First-principles data

Within B3LYP-D4/C-PCM, the SiH(GeH<sub>3</sub>)(OH)–H molecule in an aqueous medium (unreacted, with the bond to be attacked shown as a dash) is found to have a Si–H(leaving group) distance of 1.482 Å.

An O atom (neighbours Ga at 1.93 Å (which has 4 O), In at 2.22 Å (6 O), Zn at 2.22 Å (4 O), In at 2.34 Å (6 O); 3.91 Å from the defect) at an O vacancy (charge +2; the missing O was bonded to 1 In and 2 Ga; nearest metals In at 1.9 Å, Ga at 2.5 Å, Ga at 2.6 Å, Ga at 3.0 Å and Ga at 3.3 Å) in amorphous In-Ga-Zn oxide (In:Ga:Zn = 2:3:1) was studied in LAK on r2SCAN geometries (remark: such values missed their lab check; a learned potential made the glass), where its electric quadrupole coupling constant C_Q of the O-17 nucleus equals 2.80 MHz and its electric-field-gradient (EFG) asymmetry η equals 0.68.

Within binary-encounter-Bethe (BEB) theory on G0W0 levels//ωB97X-D3(BJ), gaseous AlCl2(OMe) (name: dichloro(methoxo)aluminium) (remark: not checked against measurements) is found to have a Maxwellian electron-impact ionization rate coefficient at T<sub>e</sub> = 2 eV of 1.9e-16 m³/s, a Maxwellian electron-impact ionization rate coefficient at T<sub>e</sub> = 3 eV of 2.1e-15 m³/s, a Maxwellian electron-impact ionization rate coefficient at T<sub>e</sub> = 5 eV of 1.6e-14 m³/s and a Maxwellian electron-impact ionization rate coefficient at T<sub>e</sub> = 10 eV of 9.1e-14 m³/s.

A Ti atom (bonded to 4 Br, and to O of the surface) of intact adsorbed TiBr4 on Si(100)-(2×1) slab with one OH at the same end of every dimer in a row and one H at the opposite end (adsorbate coverage of 0.85 per nm²) was studied in r2SCAN+rVV10 (remark: the surface is metastable, as it has a lower form), where its shortest Ti–Br bond length equals 2.36 Å, its longest Ti–Br bond equals 2.40 Å, its Ti(adsorbate)-O(surface) bond distance equals 2.17 Å and its Δz above the uppermost heavy atom of the adsorbate-free surface equals 1.8 Å.

Within r²SCAN, an O atom (bonded to 3 Ga; 3.70 Å from the defect) at interstitial H (charge -1; as a hydroxyl; nearest metals Ga at 2.4 Å, Zn at 2.5 Å, Zn at 2.5 Å, Ga at 2.6 Å and Ga at 2.7 Å) in amorphous ternary oxide containing gallium and zinc in a mole ratio of 5 to 1 (remark: not checked against measurements; a learned potential made the glass; metals trap two of the electrons; includes a lasting rearrangement of the glass; without the cell's charged background, about 0.2 eV higher per unit of positive charge; with the core hole its sign may differ) is found to have an initial-state ΔBE(O 1s) vs. the O mean in the defect-free film of -0.09 eV and an initial-state O 1s core-level binding energy shift relative to the same atom in the defect-free structure of -0.10 eV.

the gas-phase reaction Mo(CO)5(NCMe) → Mo(CO)5 + MeCN (NCMe: acetonitrile) was studied in a collision-limit estimate on ωB97M(2)//PBE0-D3(BJ) (remark: not checked against measurements), where its upper-limit estimate of log10(k<sub>∞</sub> / s⁻¹) at T = 200 °C equals 3.3, its upper-limit estimate of log10(k<sub>∞</sub> / s⁻¹) at T = 300 °C equals 5.8 and its upper-limit estimate of log10(k<sub>∞</sub> / s⁻¹) at T = 400 °C equals 7.6.

A Ga atom (bonded to 4 O at 1.84 to 1.89 Å) (the higher in coupling of 2 such) in amorphous ternary oxide containing gallium and zinc in a mole ratio of 2 to 1 (no defects, quench #5) was studied in r2SCAN with semicore states (remark: such values missed their lab check; a learned potential made the glass), where its ⁷¹Ga NMR quadrupolar coupling parameter C_Q equals -13.7 MHz.

One impact of a neutral 25 eV Ar atom on hydroxylated monoclinic HfO2(-111), with 2.3 terminal OH and 2.3 bridging OH per nm², after adding 6.1 HF per nm² (normally incident, aim offset 0.1 Å from the highest Hf atom, line passing H (0.9 Å above the top) at 1.56 Å and H (0.8 Å above the top) at 1.62 Å, slab 0 K, depth origin at the host's highest atom, increasing downward, negative above) was studied in r2SCAN molecular dynamics (remark: the total energy wasn't well conserved; one trajectory, not a mean), where its kinetic energy of the impinging particle at a simulation time of 1.2 fs equals 25.02 eV, its kinetic energy of the impinging particle at a simulation time of 7.1 fs equals 24.89 eV, its kinetic energy of the impinging particle at a simulation time of 13 fs equals 23.90 eV, its kinetic energy of the impinging particle at a simulation time of 19 fs equals 18.63 eV, its kinetic energy of the impinging particle at a simulation time of 22.9 fs equals 11.82 eV and its kinetic energy of the impinging particle at a simulation time of 28.7 fs equals 5.20 eV.

Within PBEsol ΔSCF on r2SCAN+rVV10 geometries, a C atom (bonded to 3 H and In; C-In 2.24 Å; one of 2 alike) of intact adsorbed InMe3 on bare (10-10) face of GaN (adsorbate coverage of 1.01 per nm²) (remark: its lab check passed, but had no case like this; at best metastable, as a reacted form is lower) is found to have a C 1s core-level binding energy (CLBE, from the surface's pre-adsorption vacuum level, aligned to one measured peak) of 288.26 eV.

Within HSE06, a Co dopant on a Ti site in rutile (titanium(IV) oxide) (charge 0, spin 1/2, about C1 symmetry, nucleus: Ti with 6 O at 1.88 to 2.01 Å, 3.5 Å from the atom with the most spin) (remark: hardly checked against measurements for such a metal; a lower, rearranged state exists) is found to have a ⁴⁷Ti Fermi contact term a<sub>iso</sub> of 0.89 MHz and a ⁴⁷Ti anisotropic hyperfine coupling b (A∥ = a + 2b) of 0.08 MHz.

a parallel-aligned CdBr<sub>2</sub> homobilayer with AbC/AbC registry (stacking sequence read from the bottom up, capital letters denote anions) was studied in LDA (remark: not checked against measurements), where its calculated VBM–CBM gap equals 3.0 eV.

a Ga vacancy near the interface of a HfO<sub>2</sub> layer on a GaN(0001) substrate (GaN (000-1) N-face against HfO<sub>2</sub>, interface 2, 4.2 Å into GaN, site bonded to 4 N) was studied in r²SCAN (remark: one site in one model; the defect moves or rebonds away from this site; the same calculation in HSE06 missed its lab check), where its Hubbard U of the defect level, U_eff, with q = +1 as the middle charge state equals -0.55 eV and its Hubbard U of the defect level, U_eff, with q = 0 as the middle charge state equals 0.76 eV.

Within ωB97M-V//r2SCAN+rVV10, the etch reaction MnCl2(s) + Hacnac(g) → MnCl(acnac)(g) + HCl(g) (acnac = 4-iminopent-2-en-2-olate) of bulk MnCl2 (space group R-3m) (remark: only r2SCAN+rVV10 has a lab check's verdict) is found to have an overall reaction energy, normalized per atom removed of 2.36 eV.

Within r2SCAN+rVV10, Y/Ti co-doped HfO<sub>2</sub> (12.5/6.25 cat.%, antipolar o-phase, Pbca) with 3.12% of its O sites vacant for charge balance (stress-free, Hf<sub>26</sub>Y<sub>4</sub>Ti<sub>2</sub>O<sub>62</sub> SQS supercell, one configuration) (remark: not checked against measurements; the polar phase is strongly distorted) is found to have an energy relative to the polar orthorhombic Pca2_1 phase of -10.4 meV per formula unit.

Within r2SCAN ΔSCF, the complex formed by a Mg dopant on a Zr site and a Ti dopant on a Zr site in monoclinic zirconium oxide (space group P2<sub>1</sub>/c, no. 14) (charge 0, atom: O with 1 O at 1.50 Å, 1 Mg at 2.04 Å and 1 Zr at 2.22 Å, 2.0 Å from the defect) (remark: such values missed their lab check) is found to have an O 1s core-level shift relative to the same site in the perfect crystal of 2.23 eV, an O 1s core-level binding energy shift relative to the average over O sites in the perfect crystal of 2.01 eV, an O 1s BE shift due to initial-state effects, relative to the same lattice site in the pristine bulk of 1.96 eV and a core-hole screening component of the oxygen 1s XPS chemical shift vs. the same crystallographic site in the defect-free crystal of 0.27 eV.

An O atom (bonded to 1 In and 3 Zn; 3.69 Å from the defect) at interstitial H (charge -1; as a hydroxyl; nearest metals Zn at 2.4 Å, Zn at 2.4 Å, Zn at 2.7 Å, Zn at 2.7 Å and Zn at 3.0 Å) in amorphous ternary oxide containing indium and zinc in a mole ratio of 1 to 5 was studied in HSE06 on r2SCAN geometries (remark: such values missed their lab check; a learned potential made the glass; it may ionize in a larger cell; metals trap two of the electrons, and in HSE06 such forms are almost never as stable as charge +1; includes a lasting rearrangement of the glass), where its electric quadrupole coupling constant C_Q of the O-17 nucleus equals 3.71 MHz.

An O atom (bonded to 4 In; 3.76 Å from the defect) at interstitial H (charge +1; as a hydroxyl; nearest metals In at 2.4 Å, In at 2.7 Å, In at 2.7 Å, In at 2.8 Å and In at 2.8 Å) in amorphous form of In<sub>2</sub>O<sub>3</sub> was studied in LAK on r2SCAN geometries (remark: such values missed their lab check; a learned potential made the glass), where its electric quadrupole coupling constant C_Q of the O-17 nucleus equals 2.03 MHz.

A P dopant on an O site in wurtzite zinc monoxide (space group P6<sub>3</sub>mc, no. 186) (net magnetization 0 μB (q = +5), 1 μB (q = +4), metastable geometry for q = +5) was studied in DD-r2SCAN + one-dimensional multiphonon theory with HSE06 coupling (remark: it has rearranged away from the named sites; the same atoms are lower as another defect; one charge is never the lowest (negative U); an unsure charge correction; from an extrapolated curve; near or past the s-wave limit, so it only shows fast capture; such values missed their lab check badly, and real capture can be far faster), where its direct NMP electron capture cross section, 300 K, charge state +5 equals 4.9e-12 cm².

Within r²SCAN, a Zn atom (bonded to 4 O; 3.71 Å from the defect) at an O vacancy (charge +2; the missing O was bonded to 2 Ga and 2 Zn; nearest metals Ga at 2.1 Å, Zn at 2.2 Å, Zn at 2.5 Å, Ga at 2.6 Å and Ga at 3.4 Å) in non-crystalline In–Ga–Zn oxide with [In]:[Ga]:[Zn] = 1:2:1 (remark: not checked against measurements; a learned potential made the glass; without the cell's charged background, about 0.2 eV higher per unit of positive charge; with the core hole its sign may differ) is found to have an initial-state ΔBE(Zn 1s) vs. the Zn mean in the defect-free film of 0.36 eV and an initial-state Zn 1s core-level binding energy shift relative to the same atom in the defect-free structure of -0.06 eV.

wurtzite ZnO with Be on 8.33% of the cation sites ((0001) film at -1% biaxial strain, one quasi-random Zn44Be4O48 cell, uniform polarization reversal through the layered hexagonal structure) was studied in GGA-PBEsol (remark: not checked against measurements), where its polarization switching barrier equals 278.8 meV per formula unit, its relative energy of the reversed state (initial state = 0, dopants not redistributed) equals 0.0 meV per formula unit and its spontaneous polarisation along c, taken as half the switched charge equals 92.3 μC cm⁻².

Within HSE06, the complex formed by a Be dopant on a Si site and interstitial F in 4H-carborundum (4H phase, S = 1/2 center at the Si h site, net charge 0 e, local symmetry close to Cs) is found to have a total spin population on the Be atoms of 0.04 electrons, a total spin population on the C atoms of 0.89 electrons, a total spin population on the F atoms of 0.03 electrons and a total spin population on the Si atoms of 0.04 electrons.

the reaction Al(CH3CH(CH2)CH3)3* → Al(CH3CH(CH2)CH3)2* + CH3CH(CH2)CH3* on Al-terminated θ-CuAl2(001) precovered with 1.6 Me-amd per nm² (1.83 nm² cell, Me-amd: N,N'-dimethylacetamidinate) was studied in RPBE//rev-vdW-DF2 (remark: the reactant is unbound in this method, so this means little), where its barrier height from the adsorbed reactant to the transition state equals 0.35 eV.

An O atom (bonded to 2 In and 1 Ga; 3.41 Å from the defect) at an O vacancy (charge +2; the missing O was bonded to 1 In, 1 Ga and 1 Zn; nearest metals In at 2.2 Å, Ga at 2.5 Å, Zn at 2.7 Å, Zn at 2.7 Å and In at 3.5 Å) in non-crystalline In–Ga–Zn oxide with [In]:[Ga]:[Zn] = 3:2:1 was studied in HSE06 on r2SCAN geometries (remark: such values missed their lab check; a learned potential made the glass), where its electric quadrupole coupling constant C_Q of the O-17 nucleus equals 6.05 MHz.

The complex formed by a Sc dopant on a Hf site and a W dopant on a Hf site in ordered Hf<sub>0.5</sub>Zr<sub>0.5</sub>O<sub>2</sub> (space group Pc, no. 7) (atomically ordered alloy, global-minimum geometry for each charge state q) was studied in HSE06 (remark: the supercell may bias an open shell's anisotropy; it may have changed its form; not checked against measurements), where its (0/-1) charge transition level above the VBM at +2% biaxial strain in the (001) plane equals 3.717 eV.

Within PBEsol on HSE06 geometries, the complex formed by a N dopant on an O site and a W dopant on an In site in monoclinic InGaZnO<sub>4</sub> (indium gallium zinc oxide) (space group P2/m, no. 10) (Ga and Zn ordered in rows, charge +1, spin 1/2, on the In site with 6 O at a mean 2.19 Å and the O site with 1 Ga and 3 In at a mean 2.15 Å, about Cs symmetry, nucleus: W with 1 N at 1.80 Å and 5 O at 2.02 to 2.33 Å, part of the defect and with the most spin) (remark: sensitive to the k-mesh) is found to have a spin density integrated over the atom's Voronoi cell of 0.618 electrons.

an isolated Au adatom on Pt(111) under 1.5% biaxial compressive strain was studied in RPBE (remark: the same calculation in r2SCAN+rVV10 missed its lab check on metal adatoms), where its E<sub>b</sub> of the adatom relative to the free atom (negative = bound) equals -2.214 eV.

Within r2SCAN+rVV10, the reaction Al-O + H2 → Al-H + H-O of one molecule with one Al-O bond in amorphous LaAlO3 (at one 1.81 Å bond picked as typical, with the attacked Al bonded to 5 O, and the leaving O to 2 Al and 1 La at angles of 114° and 125° to the bond, with the molecule beside it, before it reacts) (remark: a learned potential made the glass; other bonds change too) is found to have a Bader charge on Al at the site of attack of 2.50 e, a leaving O Bader charge of -1.62 e, a Bader charge on the attacking H atom of the molecule of -0.02 e and a net Bader charge on the transferring H of -0.04 e.

Within r2SCAN + Landauer transport, the Ta-decorated Σ3(111)/[1-10] coherent twin GB in fcc-Rh (dopant on Rh site, 3.2 dopant atoms/nm²) (remark: this method missed its lab check on pure metals' clean boundaries; may not be converged) is found to have a RA_doped − RA_clean of 0.159 fΩ m², a resistance–area product (RA) of 0.233 fΩ m², an average probability of electron reflection of 34.0 % and a ballistic Landauer conductance per unit area of 1.460 ×10¹⁵ S/m².

Within harmonic transition-state theory on optB88-vdW//rev-vdW-DF2, cyclo[C(CH<sub>3</sub>)N(CH<sub>3</sub>)SiHN(CH<sub>3</sub>)](ads) → cyclo[C(CH<sub>3</sub>)N(CH<sub>3</sub>)SiN(CH<sub>3</sub>)](ads) + H(ads) on Ni/Si-terminated NiSi(010), axes ordered b < a < c (remark: the same calculation in rev-vdW-DF2 missed its lab check on barriers) is found to have a decadic logarithm of the forward rate coefficient in s⁻¹ at 200 °C of 4.4, a decadic logarithm of the forward rate coefficient in s⁻¹ at 300 °C of 6.0, a decadic logarithm of the forward rate coefficient in s⁻¹ at 400 °C of 7.1 and a log10 k<sub>b</sub> (s⁻¹ per site, unit coverages) at 300 °C of 6.7.

F at the asymmetric 52.2° grain boundary (3 -4 0)/(2 -11 10) (Σ75) in fcc Ir (lowest arrangement found, 3.61 solute atoms per nm²) was studied in PBEsol + SOC + Landauer transport (remark: the same calculation in r2SCAN missed its lab check on pure metals' clean boundaries; the solute changed the boundary's structure), where its RA_doped − RA_clean equals 0.124 fΩ m², its resistance–area product (RA) equals 0.736 fΩ m², its mean electron reflection probability for incidence from the (3 -4 0) grain equals 59.0 %, its mean electron reflection probability for incidence from the (2 -11 10) grain equals 58.5 % and its ballistic Landauer conductance per unit area equals 0.7982 ×10¹⁵ S/m².

Within PBEsol on HSE06 geometries, the complex formed by a Na dopant on a Mg site and a Ti dopant on a Mg site in cubic MgO (magnesium monoxide) (space group Fm-3m, no. 225) (charge -1, spin 1, about C2v symmetry, nucleus: Ti with 6 O at 2.13 to 2.20 Å, part of the defect and with the most spin) (remark: not checked against measurements) is found to have a ⁴⁷Ti quadrupolar coupling constant of -34.5 MHz.

the gas-phase oxidative-addition pathway from Co(CO)<sub>3</sub> + Cl<sub>2</sub> to CoCl<sub>2</sub>(CO)<sub>3</sub> was studied in ωB97X-D3(BJ), where its q(Co) (Hirshfeld, reactant 1) equals 0.06 e, its reactive chlorine–chlorine bond length in the second reactant equals 1.98 Å, its Cl–Cl Mayer BO (reacting bond of reactant 2) equals 1.10 and its q(Cl) (Hirshfeld, reacting atom of reactant 2) equals 0 e.